PdAu2Sn4 (C2/m); BEEF-vdW; D(E) averaged from about 0.2 eV below to about 0.2 eV above EF 0.347 states/eV per atom
PdNiCu4 (P4/mmm), (101) surface, 10.2 Å film; r²SCAN; D(E) averaged from about 0.2 eV below to about 0.2 eV above EF 0.547 states/eV per atom
TiVMoCo (110) (F-43m, #216), 8.4 Å thin film; HSE; D(E) averaged from about 0.2 eV below to about 0.2 eV above EF 0.554 states/eV per atom
HfTi5In6 (001) (Immm, #71), 19.0 Å thin film; GGA-PBEsol; D(E) averaged from about 0.2 eV below to about 0.2 eV above EF 0.948 states/eV per atom
Sc2HfCu (110) (P4/mmm, #123), 8.9 Å thin film; LDA; D(E) averaged from about 0.2 eV below to about 0.2 eV above EF 1.113 states/eV per atom
Nb5Ru6Pd (Immm), (001) surface, 12.7 Å film; LDA; D(E) averaged from about 0.2 eV below to about 0.2 eV above EF 0.778 states/eV per atom
Nb4InC2Bi (P-6m2, #187); r²SCAN; D(E) averaged from about 0.2 eV below to about 0.2 eV above EF 0.444 states/eV per atom
CrGeO4 (110) (I41md, #109), 8.8 Å thin film; LDA; D(E) averaged from about 0.2 eV below to about 0.2 eV above EF 0.343 states/eV per atom; spin polarization near the Fermi level 99.90 %; maximum atom-resolved spin moment 2.220 μ_B
Ti2Bi (I4/mmm), (100) surface, 10.2 Å film; LDA; D(E) averaged from about 0.2 eV below to about 0.2 eV above EF 1.639 states/eV per atom
Cr3Al4 (100) (I4/mmm, #139), 7.5 Å thin film; GGA-PBEsol (remark: doubtful); D(E) averaged from about 0.2 eV below to about 0.2 eV above EF 0.714 states/eV per atom; spin polarization near the Fermi level -11.82 %; maximum atom-resolved spin moment 3.049 μ_B
Ag5Cu (010) (Amm2, #38), 7.0 Å thin film; HSE; D(E) averaged from about 0.2 eV below to about 0.2 eV above EF 0.269 states/eV per atom
CrRh4 (110) (I4/m, #87), 4.2 Å thin film; BLYP; D(E) averaged from about 0.2 eV below to about 0.2 eV above EF 1.839 states/eV per atom; spin polarization near the Fermi level 20.23 %; maximum atom-resolved spin moment 2.345 μ_B